First-principles data

crystal, space group, theory, remark, electronic thermal conductivity κe at room temperature estimated using the Wiedemann-Franz law [W/(m K)], B/G ratio, longitudinal sound velocity vL [km/s], transverse speed of sound [km/s], mean acoustic wave velocity [km/s], Debye temperature θD [K], "κph,min [W/(m K)]"
Nb₄CuSi, "P4/mcc, tetragonal", r2SCAN, "metallic, and in good metals electrons carry most of the heat", 10, 2.08, 6.32, 3.42, 3.82, 450, 1.1
Dy2CdGe2, P4/mbm, r2SCAN, "metallic, and in good metals electrons carry most of the heat", 18, 1.56, 4.18, 2.46, 2.73, 289, 0.64
LaMgCu, "P-62m, hexagonal", r2SCAN, "metallic, and in good metals electrons carry most of the heat", 8.4, 3.19, 3.68, 1.73, 1.95, 201, 0.48
ErNi2Ge2, I4/mmm, r2SCAN, "metallic, and in good metals electrons carry most of the heat", 32, 2.52, 4.73, 2.41, 2.70, 322, 0.85
RuIr, "P-6m2, hexagonal", r2SCAN, "metallic, and in good metals electrons carry most of the heat", 84, 2.05, 5.82, 3.17, 3.53, 438, 1.2
BaPd2Zn, R-3m, r2SCAN, "metallic, and in good metals electrons carry most of the heat", 58, 2.29, 3.39, 1.78, 1.99, 208, 0.47
C15 LuRh2, Fd-3m, r2SCAN, "metallic, and in good metals electrons carry most of the heat", 28, 2.41, 4.73, 2.45, 2.74, 317, 0.81
B2 CoGa, Pm-3m, r2SCAN, "metallic, and in good metals electrons carry most of the heat", 110, 2.00, 5.81, 3.18, 3.55, 466, 1.3
ZrNiBi, "F-43m, cubic", r2SCAN, "metallic, and in good metals electrons carry most of the heat", 14, 2.63, 4.20, 2.11, 2.37, 259, 0.63
Sc₂CoNiAl, "Imm2, orthorhombic", r2SCAN, "metallic, and in good metals electrons carry most of the heat", 30, 2.51, 6.13, 3.12, 3.50, 415, 1.1
Sc₅Ni₄Ga, "P4/mmm, tetragonal", r2SCAN, "metallic, and in good metals electrons carry most of the heat", 44, 2.28, 5.65, 2.97, 3.33, 391, 1.0
SrIrGa₆, "P4/mmm, tetragonal", r2SCAN, "metallic, and in good metals electrons carry most of the heat", 32, 2.31, 4.12, 2.16, 2.41, 268, 0.65